ErOI [P4/nmm, #129] by HSE06+D3 (remark: 4f moments left out) → magnetic moment 0.0 μB per atom
MgMnGe2O6 [C2/c] by r²SCAN+U → magnetic moment 0.0 μB per atom
Hg3TeS2 [Cc] by r²SCAN+rVV10 → magnetic moment 0.0 μB per atom
CaZnBi₂ [P4/nmm, #129] by DFT-r2SCAN → magnetic moment 0.0 μB per atom